Cs2CaMgSb2 in P-4m2
functional: r2SCAN with spin–orbit coupling
spin splitting ΔE_VB: 0.00 meV
CB spin splitting: 0.00 meV
k-linear conduction-band spin-splitting coefficient: 0.12 eV Å